First-principles data

We ran hybrid DFT (HSE06) on Ag on Si's site in 3C-SiC (F-43m) (3C polytype, charge -2, spin 1/2, about C3v symmetry, nucleus: Si with 4 C at 1.82 to 1.90 Å, 4.97 Å from the atom with the most spin, mean of 3 alike) (remark: the isotropic part lacks core polarization) and found that its ²⁹Si Fermi contact term is -3.53 MHz and its ²⁹Si dipolar hyperfine coupling T (A∥ = a_iso + 2T) is -0.82 MHz.
When Ge on Si's site next to Te on Si's site in diamond cubic Si (Fd-3m) (charge +1, spin 1/2, about C3v symmetry, nucleus: Si with 4 Si at 2.35 to 2.36 Å, 5.73 Å from the atom with the most spin, mean of 3 alike) is calculated with DD-PBE0 on HSE06 geometries (remark: probably depends on the cell's size; sensitive to the k-mesh; the isotropic part lacks core polarization), the ²⁹Si Fermi contact term is -17.6 MHz and the ²⁹Si dipolar hyperfine coupling T (A∥ = a_iso + 2T) is -0.28 MHz.